Calculated properties

Calculations on the gas-phase reaction SnCl3(OtBu) → SnCl2(OtBu) + Cl with ωB97M(2)//PBE0-D3(BJ) yield a bond dissociation enthalpy, ΔH_298 of 357.2 kJ mol⁻¹.
With ωB97M(2)//PBE0-D3(BJ), we obtain for the gas-phase reaction SnMe3(SH) → SnMe3 + SH (remark: not checked against measurements) a bond dissociation enthalpy, ΔH_298 of 328.3 kJ mol⁻¹.
Calculations on the gas-phase reaction MoCl(NH2)4 → MoCl(NH2)3 + NH2 with r2SCAN-D4//PBE0-D3(BJ) (remark: not checked against measurements; a ground state's spin is unsure) yield a bond dissociation enthalpy, ΔH_298 of 268.4 kJ mol⁻¹.
Calculations on the gas-phase reaction TaCl4(Me-amd) → TaCl3(Me-amd) + Cl (Me-amd: N,N'-dimethylacetamidinato) with CCSD(T)//PBE0-D3(BJ) yield a bond dissociation enthalpy, ΔH_298 of 372.9 kJ mol⁻¹.
Calculations on the gas-phase reaction HfF(NMe2)3 → Hf(NMe2)3 + F with ωB97M(2)//PBE0-D3(BJ) (remark: not checked against measurements) yield a bond dissociation enthalpy, ΔH_298 of 678.9 kJ mol⁻¹.
Calculations on the gas-phase reaction SnCl4(NCMe) → SnCl4 + MeCN (NCMe: acetonitrile) with PBE0-D3(BJ) (remark: not checked against measurements) yield a bond dissociation enthalpy, ΔH_298 of 24.5 kJ mol⁻¹ and an entropy change of the reaction at 298 K and 1 bar of 129 J/(mol K).
With PBE0-D3(BJ), we obtain for the gas-phase reaction Ga(OiPr) → Ga + OiPr (remark: not checked against measurements) a bond dissociation enthalpy, ΔH_298 of 386.1 kJ mol⁻¹ and an entropy change of the reaction at 298 K and 1 bar of 116 J/(mol K).
Calculations on the gas-phase reaction GeCl4(OH2) → GeCl4 + H2O with r2SCAN-D4//PBE0-D3(BJ) (remark: not checked against measurements; a ligand is only loosely held) yield a bond dissociation enthalpy, ΔH_298 of 6.5 kJ mol⁻¹.
Calculations on the gas-phase reaction SnCl3I → SnCl2I + Cl with CCSD(T)//PBE0-D3(BJ) yield a bond dissociation enthalpy, ΔH_298 of 338.8 kJ mol⁻¹.
Calculations on the gas-phase reaction InMe2(CH2SiMe3) → InMe2 + CH2SiMe3 with PBE0-D3(BJ) (remark: not checked against measurements) yield a bond dissociation enthalpy, ΔH_298 of 262.9 kJ mol⁻¹ and an entropy change of the reaction at 298 K and 1 bar of 189 J/(mol K).
Calculations on the gas-phase reaction Rh(allyl)(CO)2 → Rh(allyl)(CO) + CO with PBE0-D3(BJ) (remark: not checked against measurements) yield a bond dissociation enthalpy, ΔH_298 of 199.1 kJ mol⁻¹ and an entropy change of the reaction at 298 K and 1 bar of 156 J/(mol K).
Calculations on the gas-phase reaction TaCl4(SMe) → TaCl4 + SMe with ωB97M(2)//PBE0-D3(BJ) (remark: not checked against measurements) yield a bond dissociation enthalpy, ΔH_298 of 270.3 kJ mol⁻¹.
Calculations on the gas-phase reaction LaBr2 → LaBr + Br with r2SCAN-D4//PBE0-D3(BJ) (remark: not checked against measurements; a ground state's spin is unsure) yield a bond dissociation enthalpy, ΔH_298 of 449.4 kJ mol⁻¹.
Calculations on the gas-phase reaction GeMe3(NH2) → GeMe2(NH2) + Me with CCSD(T)//PBE0-D3(BJ) yield a bond dissociation enthalpy, ΔH_298 of 329.8 kJ mol⁻¹.
With PBE0-D3(BJ), we obtain for the gas-phase reaction TiCpMe3 → TiCpMe2 + Me a bond dissociation enthalpy, ΔH_298 of 227.2 kJ mol⁻¹ and an entropy change of the reaction at 298 K and 1 bar of 163 J/(mol K).
Calculations on the gas-phase reaction HfF4(NH3) → HfF4 + NH3 with ωB97M-V//PBE0-D3(BJ) (remark: not checked against measurements) yield a bond dissociation enthalpy, ΔH_298 of 99.8 kJ mol⁻¹, a reaction free energy at 298 K and 1 bar of 62 kJ mol⁻¹, a reaction free energy at 500 K and 1 bar of 35 kJ mol⁻¹ and a reaction free energy at 700 K and 1 bar of 9 kJ mol⁻¹.
With PBE0-D3(BJ), we obtain for the gas-phase reaction GeHBr3 → GeHBr2 + Br a bond dissociation enthalpy, ΔH_298 of 313.7 kJ mol⁻¹ and an entropy change of the reaction at 298 K and 1 bar of 147 J/(mol K).
Calculations on the gas-phase reaction Mg(iPr)Cl → MgCl + iPr with CCSD(T)//PBE0-D3(BJ) (remark: not checked against measurements) yield a bond dissociation enthalpy, ΔH_298 of 217.9 kJ mol⁻¹.
With CCSD(T)//PBE0-D3(BJ), we obtain for the gas-phase reaction SiMe3(Me-amd) → SiMe2(Me-amd) + Me (Me-amd: N,N'-dimethylacetamidinato) a bond dissociation enthalpy, ΔH_298 of 350.4 kJ mol⁻¹.
With ωB97M(2)//PBE0-D3(BJ), we obtain for the gas-phase reaction CrO2(NMe2)2 → CrO2(NMe2) + NMe2 (remark: not checked against measurements; far from the other functionals) a bond dissociation enthalpy, ΔH_298 of 287.2 kJ mol⁻¹.
Calculations on the gas-phase reaction BiH2(SH) → BiH2 + SH with r2SCAN-D4//PBE0-D3(BJ) (remark: not checked against measurements) yield a bond dissociation enthalpy, ΔH_298 of 222.2 kJ mol⁻¹.
With r2SCAN-D4//PBE0-D3(BJ), we obtain for the gas-phase reaction Hf(OMe)4(AsH3) → Hf(OMe)4 + AsH3 (remark: not checked against measurements) a bond dissociation enthalpy, ΔH_298 of 9.8 kJ mol⁻¹.
With PBE0-D3(BJ), we obtain for the gas-phase reaction Be(OiPr)2 → Be(OiPr) + OiPr (remark: not checked against measurements) a bond dissociation enthalpy, ΔH_298 of 491.6 kJ mol⁻¹ and an entropy change of the reaction at 298 K and 1 bar of 173 J/(mol K).
With ωB97M-V//PBE0-D3(BJ), we obtain for the gas-phase reaction SnCl2(thf) → SnCl2 + THF (thf: tetrahydrofuran) (remark: not checked against measurements) a bond dissociation enthalpy, ΔH_298 of 85.5 kJ mol⁻¹, a reaction free energy at 298 K and 1 bar of 37 kJ mol⁻¹, a reaction free energy at 500 K and 1 bar of 2 kJ mol⁻¹ and a reaction free energy at 700 K and 1 bar of -32 kJ mol⁻¹.
Calculations on the gas-phase reaction SnCl2(SMe2) → SnCl2 + Me2S with CCSD(T)//PBE0-D3(BJ) (remark: not checked against measurements) yield a bond dissociation enthalpy, ΔH_298 of 79.6 kJ mol⁻¹.
With PBE0-D3(BJ), we obtain for the gas-phase reaction FeCpEt(CO)2 → FeCp(CO)2 + Et a bond dissociation enthalpy, ΔH_298 of 152.9 kJ mol⁻¹ and an entropy change of the reaction at 298 K and 1 bar of 205 J/(mol K).
With ωB97M-V//PBE0-D3(BJ), we obtain for the gas-phase reaction Zn(iBu)2 → Zn(iBu) + iBu (remark: this method missed its lab check) a bond dissociation enthalpy, ΔH_298 of 290.6 kJ mol⁻¹, a reaction free energy at 298 K and 1 bar of 231 kJ mol⁻¹, a reaction free energy at 500 K and 1 bar of 187 kJ mol⁻¹ and a reaction free energy at 700 K and 1 bar of 143 kJ mol⁻¹.
Calculations on the gas-phase reaction Bi(OMe)3 → Bi(OMe)2 + OMe with ωB97M-V//PBE0-D3(BJ) (remark: not checked against measurements) yield a bond dissociation enthalpy, ΔH_298 of 266.0 kJ mol⁻¹, a reaction free energy at 298 K and 1 bar of 211 kJ mol⁻¹, a reaction free energy at 500 K and 1 bar of 175 kJ mol⁻¹ and a reaction free energy at 700 K and 1 bar of 139 kJ mol⁻¹.
Calculations on the gas-phase reaction Ba(iPr-fmd)2 → Ba(iPr-fmd) + iPr-fmd (iPr-fmd: N,N'-diisopropylformamidinato) with PBE0-D3(BJ) (remark: not checked against measurements) yield a bond dissociation enthalpy, ΔH_298 of 392.0 kJ mol⁻¹ and an entropy change of the reaction at 298 K and 1 bar of 210 J/(mol K).
With ωB97M(2)//PBE0-D3(BJ), we obtain for the gas-phase reaction RuCp(allyl)(CO) → RuCp(allyl) + CO (remark: this method missed its lab check) a bond dissociation enthalpy, ΔH_298 of 213.1 kJ mol⁻¹.
With ωB97M-V//PBE0-D3(BJ), we obtain for the gas-phase reaction GaCl2(NC4H8) → GaCl2 + NC4H8 (NC4H8: pyrrolidino) (remark: not checked against measurements) a bond dissociation enthalpy, ΔH_298 of 298.7 kJ mol⁻¹, a reaction free energy at 298 K and 1 bar of 245 kJ mol⁻¹, a reaction free energy at 500 K and 1 bar of 205 kJ mol⁻¹ and a reaction free energy at 700 K and 1 bar of 165 kJ mol⁻¹.
With r2SCAN-D4//PBE0-D3(BJ), we obtain for the gas-phase reaction ZnCl(NEt2) → ZnCl + NEt2 (remark: not checked against measurements) a bond dissociation enthalpy, ΔH_298 of 270.3 kJ mol⁻¹.